Computed values

We ran GGA-PBEsol on monoclinic TaW₂Mo₈ intermetallic (C2/m) and found that its volume is 16 Å³/atom.
When C6H12N4O8Sn (P-1) is calculated with r2SCAN+D3(BJ), the lowest optical phonon at the zone centre (negative if imaginary) is 15.12 cm⁻¹, the mean electronic relative permittivity is 2.560 and the long-wavelength refractive index (mean over directions) is 1.600.
We ran SOGGA on rhombohedral RbBrF₂ (R3̄m) and found that its mean electron mass is 1.07 m_e.
When tetragonal ZrNH (P4₂22) is calculated with SevenNet-l3i5 (machine-learned potential), the energy relative to the F-43m order is 163.8 meV/atom.
We ran GGA-PBEsol on monoclinic Al₇N₂P₂As₃ (Cm) (lattice parameters set to Ga₇N₂P₂As₃ values) and found that its hole mass (harmonic mean over directions) is 0.403 m_e.
When cubic Ag₇Cu intermetallic (Fm3̄m) is calculated with EAM (force field) (remark: without LO-TO splitting), the top optical phonon is 189 cm-1.
We ran HSE06+D3(BJ) on monoclinic ordered Mg₀.₅Cd₀.₅Sn₂O₃ (Pm) ((001) plane strained biaxially by -1%) and found that its calculated smallest direct gap is 1.785 eV.
We ran HSE06 hybrid DFT on Mg3HgTeSe3 (Imm2) and found that its volume is 29 Å³/atom.
When orthorhombic carbon diselenide (Cmce) (external pressure of 0.5 GPa) is calculated with DFT-LDA (remark: doubtful: it relaxed to a cell whose proportions differ from the given one's by over 8%), the volume is 24 Å³/atom.
We ran r2SCAN meta-GGA on tetragonal Fe₆Cu₃PdNi₂ intermetallic (P4/mmm) and found that its calculated band gap is 0.0 eV.
We ran DFT-LDA on trigonal manganese gallium silicide (Mn₂Ga₂Si) (P3̄m1) (ferromagnetically ordered) and found that its net moment is 0.6 μB/atom.
We ran RS-DDH on Mg2SnTe4 (I-42m) and found that its calculated band gap is 1.9 eV.
When InGa2Sc3N6 (Amm2) (-1% biaxial strain in the (001) plane) is calculated with PET-MAD-S 1.6 (machine-learned potential), the volume is 13 Å³/atom.
When Sr2ZrPd3Sb4 (P-4m2) is calculated with HSE06 hybrid DFT, the energy of formation is -0.9 eV/atom.
We ran PBEsol+D3 on monoclinic C₁₀H₄P₂S₂ (P2₁/c) and found that its calculated smallest direct gap is 1.524 eV.
When Ti3Rh2NiGa2Al (Amm2) is calculated with BEEF-vdW, the density of states within about 0.2 eV of the Fermi level is 0.449 states/eV per atom.